formula & symmetry & case & functional & remark & result \\
\hline
Au$_2$Cu$_2$SnSb & I4mm, tetragonal & (100) facet, 4.2 Å thin film & HSE06 & doubtful & density of states within about 0.2 eV of the Fermi energy 0.145 states/eV per atom \\
MgGa2 & P63/mmc & (0001) surface, 3.4 Å film & HSE06 & - & work function Φ 4.15 eV \\
CsAuH3 & I4/mmm & - & HSE06 & - & calculated E$_g$ 3.80 eV \\
ScZr$_2$In$_3$ & Cmmm, orthorhombic & (100) facet, 8.8 Å thin film & MS0 & doubtful: it includes the strain energy of another functional's geometry & surface formation energy 1.27 J/m² \\
ordered Hf$_{0.6}$Zr$_{0.4}$C & I4/mmm, tetragonal & (110) facet, 6.9 Å thin film & PBEsol & - & surface formation energy 1.93 J/m² \\
Ba2Ag2Cu2Se3S & Cm & - & BEEF-vdW & - & hole conductivity effective mass (directional harmonic mean) 0.609 m0 \\
Sc$_3$Ru$_2$Ir & P4/mmm, tetragonal & - & PET-OMAD-S (machine-learned potential) & - & elastic stiffness c44 50.96 GPa; Poisson's ratio from the Hill-averaged bulk and shear moduli 0.320; polycrystalline P-wave velocity 4.993 km s⁻¹; transverse sound velocity v$_t$ of the polycrystalline aggregate 2.571 km s⁻¹; θ$_D$ from elastic constants 340.7 K \\
Au4InGa2 & - & (10-11) film, about 11 Å thick (on the ordered crystal's own axes), with Sn for the outermost Ga & PBEsol & - & work function Φ 4.53 eV \\
Cu$_8$Sn & I4/mmm, tetragonal & (001) facet, 7.4 Å thin film & r²SCAN & doubtful: the k-mesh, or the interpolation on it, may be too coarse & work function Φ 4.54 eV \\
BiSbOS$_2$ & Cm, monoclinic & - & SevenNet-0 (machine-learned potential) & - & E$_f$ -0.63 eV per atom \\
Zr$_3$Pd$_5$ & P4/mmm, tetragonal & (110) facet, 4.9 Å thin film & PBEsol & - & surface formation energy 1.61 J/m² \\
Ag$_3$Cu$_2$ & R$\bar{3}$m, rhombohedral & neutral Ag-site vacancy (next to 9 Ag and 3 Cu), Ag-rich case, periodic cell with 35 atoms & AM05 & doubtful: it includes the strain energy of another functional's geometry & formation energy 1.10 eV \\